Simulation summary

formula; case; method; remark; log10(k_f/s⁻¹) at 200 °C; log10(k_f/s⁻¹) at 300 °C; log10(k_f/s⁻¹) at 400 °C; common logarithm of the rate constant of the back reaction in s⁻¹ per site, at 300 °C and unit coverages
reaction RuO(PhEt)* → Ru(PhEt)* + O* on Ru(10-15); PhEt: ethylbenzene; harmonic transition-state theory on rev-vdW-DF2; "this method missed its lab check on barriers; the barrier may be too low, as DFT didn't follow the whole path"; 10.6; 11.0; 11.3; 5.6